Crystal & Symmetry & System & Functional & Remark & Result \\
\hline
HgZnTe2 & C222 & neutral Te vacancy (site 2 of 2), 24-atom cell, from the pure elements & DFT-HSE06 & doubtful: it includes the strain energy of another functional's geometry & defect formation energy 2.11 eV \\
Pt3Si & C2/m & Sn substituting for Si, 1 in 8 & DFT-r2SCAN & - & density of states within about 0.4 eV of the Fermi level 0.312 states/eV per atom \\
La5YNi4Au4 & P-1 & - & DFT-HSE06 & - & density of states within about 0.4 eV of the Fermi level 0.559 states/eV per atom; energy of mixing from La3Ni2Au2 and Y3Ni2Au2 in the C2/m structure 9.218 meV/atom \\
SrBiBS4 & C2/m & (001)-oriented surface, film thickness 14.6 Å & r2SCAN+D3(BJ)-ATM+SOC & - & ionization energy 6.02 eV \\
Ta3V2CN4 & P-6m2 & - & r2SCAN+D3(BJ) & - & density of states within about 0.4 eV of the Fermi level 0.386 states/eV per atom \\
Cs2KNiF6 & Fm-3m & (110)-oriented surface, film thickness 9.4 Å & DFT-HSE06 & doubtful & calculated band gap 1.18 eV \\
Nb2Mo3 & R-3m & Va_{Mo}[0] (next to 4 Mo and 4 Nb), supercell of 35 atoms, under niobium-rich conditions & DFT-r2SCAN & - & defect formation energy 3.79 eV \\
HfTaVC2 & R3m & Va_{Hf}[0], pure-element reservoirs, 35-atom supercell & DFT-HSE06 & doubtful: it includes the strain energy of another functional's geometry & defect formation energy 5.55 eV \\
NbPt5Pd2 & I4/mmm & Ta_{Nb}, 1/5 substitution & r2SCAN+D3(BJ) & - & density of states within about 0.4 eV of the Fermi level 0.798 states/eV per atom \\
Sc2GaF9 & P-3m1 & - & DFT-PBEsol & doubtful & hole mass (harmonic mean over directions) 3.155 m_e \\
Ru4Rh3Ni & P-6m2 & (11-20)-oriented surface, film thickness 5.4 Å & DFT-r2SCAN & - & work function 4.50 eV \\
BaSr2Au3In9 & Fmm2 & - & DFT-r2SCAN & - & density 7.975 g/cm³; mean distance to the nearest neighbour 2.922 Å; lattice constant a 6.601 Å; lattice constant b 19.77 Å; lattice constant c 12.36 Å; mean distance from Ba to its 16 nearest neighbours 3.733 Å \\
CaSiF6 & R-3 & O_{i}[0], pure-element reservoirs, 32-atom supercell & DFT (LDA) & doubtful: it includes the strain energy of another functional's geometry & defect formation energy 2.07 eV \\
Ba3Ti2PbO9 & Amm2 & Va_{Ba}[0] (site 1 of 2), 30-atom supercell & DFT-PBEsol & - & mean outward shift of the defect site's first shell of neighbours 0.098 Å; largest shift of a host atom 0.223 Å \\
Sc6ZnSe5 & C2/m & (010)-oriented surface, film thickness 5.7 Å & DFT-HSE06 & doubtful: it includes the strain energy of another functional's geometry & surface energy 0.92 J/m2 \\
Os3O6Br5Cl & Fmm2 & - & MS-PBEl & doubtful: the average over energy may be far from the value at the Fermi level itself, and can even change the other way & density of states within about 0.4 eV of the Fermi level 0.663 states/eV per atom \\